Simulation summary

According to HSE06 on r²SCAN geometries, an In atom (neighbours O at 2.03, 2.06, 2.10 and 2.13 Å; nearest metal Zn at 3.08 Å; 2.5 Å from the defect) at an O vacancy (charge +1; the missing O was bonded to 1 In, 1 Ga and 2 Zn; nearest metals Ga at 1.8 Å, Zn at 2.0 Å, In at 2.5 Å, Zn at 2.6 Å and Ga at 3.2 Å) in amorphous In-Ga-Zn-O (In:Ga:Zn = 1:1:4) (remark: not checked against measurements; a learned potential made the glass; this method's Ga and In couplings were 30 to 70% too small in two measured radicals; the isotropic part lacks core polarization; this form is never the stable one in HSE06) has an a_iso(¹¹⁵In) of 57.7 MHz, a ¹¹⁵In A-tensor principal value (smallest by absolute value) of 53.1 MHz, a ¹¹⁵In A-tensor principal value (middle by absolute value) of 53.7 MHz and a largest-magnitude principal value of the ¹¹⁵In hyperfine tensor of 66.3 MHz.
At the HSE06 level, a carbon–silicon divacancy (V_C–V_Si) in β-silicon carbide (3C polytype, charge +1, spin 3/2, about C3v symmetry, nucleus: C with 4 Si at 1.88 to 1.89 Å, 2.92 Å from the atom with the most spin, mean of 6 alike) (remark: a state with opposed spins is lower; not HSE06's ground state) shows a smallest-magnitude principal component of the carbon-13 HFC tensor of 4.31 MHz, a principal ¹³C hyperfine coupling constant of intermediate magnitude of 4.36 MHz, a largest-magnitude principal value of the ¹³C hyperfine tensor of 9.03 MHz and a core spin-polarisation contribution to the ¹³C Fermi contact term of -1.50 MHz.
According to RPBE ΔSCF on r²SCAN+rVV10 geometries, a C atom (bonded to H and 2 C, and to 2 Mo of the surface) of intact adsorbed MgCp2 on Mo(110) slab with a p(2×1) array of O adatoms in threefold-coordinated hollows (½ monolayer) (areal coverage of 0.89 per square nanometer) (remark: not checked against measurements; partly dissociated, with a bond stretched by over 18%) has a core-level C 1s binding-energy shift (relative to C bonded to H, 2 C and Mg in gaseous MgCp2, after adding the adsorbate-free surface's work function) of -0.87 eV.
At the r²SCAN on HSE06 geometries level, the Ge–vacancy pair (Ge_Si–V_Si) in silicon (Si) (charge +1, spin 1/2, about Cs symmetry, nucleus: Si with 3 Si at 2.34 to 2.37 Å, 3.86 Å from the atom with the most spin, mean of 2 alike) (remark: sensitive to the k-mesh) shows an atomic spin population (Voronoi partitioning) of 0.019 electrons.
At the LAK level, IrCuB in Fdd2 (r2SCAN structure, axes c < a < b) shows a ⟨vF⟩ of 4.73 ×10⁵ m/s.
According to ωB97M-V//ωB97X-D3(BJ), the gas-phase dissociation CoFCl⁻ → CoCl⁻ + F (remark: not checked against measurements) has a dissociation energy D_0 of 5.92 eV.
At the r²SCAN on r²SCAN+rVV10 geometries level, a surface Al atom (bonded to 3 N, and to C of the adsorbate; 0.1 Å above the adsorbate-free surface's top heavy atom; one of 2 alike) beside reacted GaMe3 (split into CH3Ga (on Al and N) and 2 × CH3 (on Al)) on clean AlN(10-10) (areal coverage of 1.08 per square nanometer) (remark: other products may be lower) shows a ground-state partial charge on Al from Bader analysis of 2.37 e and a final-state partial charge on Al from Bader analysis, including the charge of the core hole of 2.56 e.
At the r²SCAN level, C on O's site next to interstitial K in α-quartz SiO2 in P3221 (charge +2, C1 symmetry, local vibrational mode: the only one, in a phonon gap) (remark: its lab check passed, but had no case like this; may lie within the host's longitudinal optical band) shows a harmonic wavenumber ν̃ of 908 cm⁻¹.
At the RPBE on rescaled r²SCAN geometries level, (111) cleavage through a layer of substitutional La on Cu sites in cubic copper (Cu) in Fm-3m, #225 (4.52 La atoms/nm² (1 per 4 primitive surface cells), charge-neutral supercell, cleaved between atomic layers 2.06 Å apart) (remark: the same calculation in r2SCAN missed its lab check; the guests by themselves already part the crystal) shows a segregation energy per La atom from the bulk to the relaxed fracture surface (negative for an embrittler) of -1.68 eV and a change in relaxed work of separation ΔW_sep/W_sep,0 relative to the pure crystal of -51.9 %.
At the r²SCAN level, a Ga atom (with a share of the trapped electrons; neighbours O at 1.87, 1.91 and 1.95 Å; nearest metal Ga at 2.52 Å; 1.26 Å from the defect) at an O vacancy (charge 0; the missing O was bonded to 3 Ga; nearest metals Ga at 1.3 Å, Ga at 1.7 Å, Ga at 2.4 Å, Ga at 3.3 Å and Ga at 3.7 Å) in amorphous Ga2O3 (a-Ga2O3) (remark: such values missed their lab check; a learned potential made the glass; the sign means little, as η is near 1) shows a gallium-71 quadrupolar coupling C_Q of 25.0 MHz and a quadrupolar asymmetry parameter ηQ of 0.93.
At the r²SCAN level, Cu on Ir's site at the intrinsic stacking fault on (111) in Ir in Fm-3m shows a copper Bader net charge at the nearest site to the fault plane of 0.39 e, a d_min(Cu–X) at the site nearest the fault plane, X = any neighboring atom of 2.706 Å, a Q_Bader(Cu), far from the fault of 0.40 e, a nearest-neighbor distance of Cu far from the fault of 2.711 Å and a V_rel (far from the fault) of -1.9 Å^3.
According to HSE06, La-doped polar orthorhombic Hf0.5Zr0.5O2 (Pca2₁) with La on 6.25% of cation sites and charge-compensating vacancies on 1.56% of O sites (σ = 0, single SQS configuration, Hf15Zr15La2O63) (remark: not checked against measurements) has a theoretical energy gap (counting any defect levels) of 5.1 eV.
At the r²SCAN level, an O vacancy with extra NH, near the a-HfO2/a-InGa3Zn2O8 interface (in the amorphous HfO2, 0.2 Å away from interface 1) (remark: one site in one model; the glass itself may hold the carrier; the passivant doesn't stay bonded at the defect; includes a wider rearrangement of the stack; the same calculation in HSE06 missed its lab check) shows an Et − Ev (+3/0), a-InGa3Zn2O8 of 1.69 eV.
According to HSE06+rVV10 on r²SCAN+rVV10 geometries, single Pt atom on freestanding InSe monolayer with one Se vacancy in the top Se layer (adsorbed from above, 63-atom sheet supercell) has a highest occupied molecular orbital (HOMO) energy with respect to the vacuum on the atom's side of the sheet of -6.46 eV and an absolute LUMO level on the vacuum scale, atom side of -3.94 eV.
At the ωB97M-V/SMD//B3LYP-D4 level, the aqueous oxidation of the Si-H bond of Si(OSiH3)3-H (a cluster model of silicon's native oxide) by peracetic acid (3 extra explicit H2O, [etchant] = 1 M, multistep oxidation pathway) (remark: this method missed its lab check; the change with temperature is unreliable) shows an overall free-energy barrier ΔG‡ (80 °C, largest climb from the reactants or any earlier minimum) of 123.9 kJ mol⁻¹ and a log10(k_Eyring/s⁻¹) per bond at 80 °C with 1 mol/L etchant of -5.5.
At the rev-vdW-DF2 level, SiHN(C(CH3)(NCH3))(CH3) adsorbed on Ru/Si-terminated CsCl-type RuSi(110) shows a net QTAIM charge on the adsorbate of 0.03 e, a ΔΦ_ads at an area of 0.97 nm² per adsorbate of -1.60 eV and an ω_max of the adsorbate (harmonic) of 3084 cm⁻¹.
According to harmonic transition-state theory on optB88-vdW//rev-vdW-DF2, the elementary step PF* → F* + P* on the Ni-terminated (100) surface of δ-phase Ni2Si in the b < a < c axis setting (remark: the same calculation in rev-vdW-DF2 missed its lab check on barriers) has a log10 kf(200 °C) in s⁻¹ of 6.1, a log10 kf(300 °C) in s⁻¹ of 7.3 and a log10 kf(400 °C) in s⁻¹ of 8.1.
According to r²SCAN, Mn at the coincidence heterointerface of Cu(111) on Si-terminated 3C-SiC(111) (substituting for Cu 1.0 Å from the interface plane, one solute atom per 0.72 nm², matched at 13:9 surface cells, rotated by 13.9°, SiC strained by -1.4% and -1.4%) (remark: not checked against measurements; an idealized interface, with no sites tried inside the SiC) has a segregation energy from substitutional solution in bulk copper (negative when the solute is bound) of -0.31 eV.
According to DLPNO-CCSD(T)/CBS//B3LYP-D4 plus ωB97M-V/SMD solvation, the aqueous cleavage of the Si-Si bond of Si(BH3⁻)(SiH3)(OH)-SiH3 (a cluster model of silicon with boron) by water (+3 explicit H2O, pure H2O, direct, no adduct) (remark: this method missed its lab check) has an overall free-energy barrier ΔG‡ (25 °C, largest climb from the reactants or any earlier minimum) of 124.7 kJ mol⁻¹ and a per-bond log10 TST rate (rate in s⁻¹) in water alone at T = 25 °C of -9.0.
According to r²SCAN+rVV10, a neutral N atom on Si's site in Si(110):H (surface cell area 1.25 nm²) has a d_avg of the N–host bonds with N in atomic layer 6 of 1.85 Å and a mean length of the N atom's bonds to the host (in the top atomic layer, without that site's H) of 1.81 Å.
According to HSE06, monoclinic (P21/c) ZrO2 with Gd on 18.8% of the cation sites and compensating vacancies on 4.69% of the O sites (stress-free, one quasi-random Zr26Gd6O61 cell) has a mean strain-clamped static permittivity, electronic plus ionic of 18.9, a lowest eigenvalue of the clamped static dielectric tensor of 16.8, an intermediate principal value of the clamped static dielectric tensor of 19.5 and a largest principal static εr at constant strain of 20.5.
According to PBE0-D3(BJ), the gas-phase reaction BMe2(OtBu) → BMe2(OH) + Me2C=CH2 (remark: not checked against measurements) has a Δ‡H at 298 K (one step) of 219.4 kJ mol⁻¹ and a ΔS^‡ for one step at 298 K, 1 bar of 24 J/(mol K).
At the LAK on r²SCAN geometries level, a Zn atom (bonded to 4 O; to 5 O without the defect; 2.59 Å from the defect) at interstitial H (charge +1; as a hydroxyl; nearest metals Zn at 2.5 Å, Zn at 2.5 Å, Zn at 2.6 Å, Zn at 2.6 Å and Zn at 2.6 Å) in amorphous In-Zn oxide (In:Zn = 1:3) (remark: such values missed their lab check; a learned potential made the glass; includes a lasting rearrangement of the glass) shows a ⁶⁷Zn NQCC (C_Q) of -16.2 MHz.
According to harmonic transition-state theory on rev-vdW-DF2, formation of cyclo[CH2CH2CH2CH2CH2CH2CH2CH]* and H* from cyclo[CH2CH2CH2CH2CH2CH2CH2CH2]* on the Ru(0001) facet (remark: this method missed its lab check on barriers) has a log10 kf(200 °C) in s⁻¹ of 6.7, a log10 kf(300 °C) in s⁻¹ of 7.8, a log10 kf(400 °C) in s⁻¹ of 8.6, a common logarithm of the rate constant of the back reaction in s⁻¹ per site, at 300 °C and unit coverages of 5.8 and a common logarithm of the reaction probability per molecule striking the surface from the gas at 300 °C of -1.4.